Calculated properties

At the r2SCAN+rVV10//rev-vdW-DF2 level, H2* → 2 H* on Mo(321) (remark: the same calculation in rev-vdW-DF2 missed its lab check; it probably has a faster way to split) shows an activation energy from the adsorbed reactant of 0.01 eV and a transition-state energy referenced to the vapour-phase reactant of -0.56 eV.
At the RPBE//rev-vdW-DF2 level, the reaction Ru(dmbd)(CO)3* → Ru(dmbd)(CO)2* + CO* on Ru(0001) precovered with 5.0 O per nm² (1.59 nm² cell, dmbd: 2,3-dimethylbutadiene) (remark: the top lies below the separated reactants or products) shows an activation energy from the adsorbed reactant of -0.01 eV, a transition-state energy referenced to the vapour-phase reactant of -0.24 eV and a ΔEa,app (covered − clean), with gas-phase reference states of 0.71 eV.
At the rev-vdW-DF2 level, C2H5* → CH3CH* + H* on Rh(111) (remark: this method missed its lab check) shows an activation energy from the adsorbed reactant of 0.30 eV.